Computed values

TlRhSe2 (R-3m) by DFT (LDA) (remark: doubtful: it includes the strain energy of another functional's geometry) → ΔHf -0.35 eV per atom
PbZnSnS3 (P3m1) by DFT-PBEsol → ΔHf -0.47 eV per atom
MnFe3Si4 (R3) by PET-OMat-S (machine-learned potential) → ΔHf -0.50 eV per atom
CsKAl2Pb2 (P4mm) by DFT-HSE06 (remark: doubtful: it includes the strain energy of another functional's geometry) → ΔHf -0.12 eV per atom
V2CSn (Ama2) by MACE-MPA-0 (machine-learned potential) → ΔHf 0.51 eV per atom
ordered LaPdAl0.5In0.5Ga2 (Pmm2) by DFT-HSE06 → ΔHf -0.84 eV per atom
tetragonal double perovskite strontium zinc tungstate by rSCAN (remark: doubtful: it includes the strain energy of another functional's geometry) → ΔHf -2.73 eV per atom
Ti2Ge3 (C2/m) by N12 (remark: doubtful: it includes the strain energy of another functional's geometry) → ΔHf -0.58 eV per atom
Co6Al5Ga3 (Pm), Pm order with 75% unlike pairs by DFT-HSE06 (remark: doubtful: it includes the strain energy of another functional's geometry) → ΔHf -0.20 eV per atom
C2H6Cl5TaS (Cmc2_1) by SevenNet-0+D3(BJ) (machine-learned potential) → ΔHf -0.78 eV per atom
NbSiSe (P4/nmm) by DFT (LDA) (remark: doubtful: it includes the strain energy of another functional's geometry) → ΔHf -0.72 eV per atom
Mn3Co3Al5Ge (Cmm2) by DFT-PBEsol → ΔHf -0.40 eV per atom
Hf4CoSe8 (C2/m) by DFT-PBEsol → ΔHf -1.17 eV per atom
KHgH3 (Pm-3m) by SCAN (remark: doubtful: it includes the strain energy of another functional's geometry) → ΔHf 0.00 eV per atom
BaTiSb2 (Cmcm) by revTPSS (remark: doubtful: it includes the strain energy of another functional's geometry) → ΔHf -0.67 eV per atom
ScLiHfSe4 (Imma) by DFT-PBEsol → ΔHf -1.46 eV per atom
BaZrTi2O7 (C2) by SevenNet-0 (machine-learned potential) → ΔHf -3.17 eV per atom
Rh2ZnPdBi8 (I4/mmm) by PET-OMat-S (machine-learned potential) → ΔHf -0.11 eV per atom
Ca4SnGeSe6 (C2/m) by DFT-HSE06 → ΔHf -1.54 eV per atom
SnNbMoS6 (P3m1) by DFT-HSE06 (remark: doubtful: it includes the strain energy of another functional's geometry) → ΔHf -0.61 eV per atom
Hf2ZrSn2Se10 (P-3m1) by HSE06+D3(BJ) (remark: doubtful: it includes the strain energy of another functional's geometry) → ΔHf -1.09 eV per atom
Pb2ZrO4 (I4/mmm) by DFT (LDA) → ΔHf -2.27 eV per atom
ordered SbGaS2.5Se0.5 (C2) by SCAN → ΔHf -0.41 eV per atom
Ce2Cu2Cd (Immm) by DFT-r2SCAN (remark: doubtful: it includes the strain energy of another functional's geometry) → ΔHf -0.12 eV per atom